Calculated properties

Cr-Ag compound CrAg8 (No. 139) | HSEsol | DOS within ~0.2 eV of E_F: 0.230 states/eV per atom | spin polarization near the Fermi level: -12.40 % | largest atomic spin magnetic moment: 4.216 μB